Computed values

r2SCAN gives ordered W$_{0.5}$Mo$_{0.5}$Mn$_{2}$ [No. 216] a D(E$_{F}$) of 0.65 per eV per atom.
r2SCAN predicts that Zr$_{2}$Co$_{12}$P$_{7}$ [No. 174] has a D(E$_{F}$) of 0.34 per eV per atom.